amorphous SiO₂ network, one Cl2 molecule, site of lowest insertion energy in one supercell, nearest atom of the unperturbed glass 3.09 Å from its center, tightest contact Cl–O 3.11 Å, thermal motion neglected by r²SCAN+rVV10 (remark: a learned potential made the glass) -> net Bader charge on the molecule 0.01 e, molecular bond length 1.980 Å, max. atomic displ. (host atoms) 0.04 Å, glass-network distortion energy ΔE_dist 0.01 eV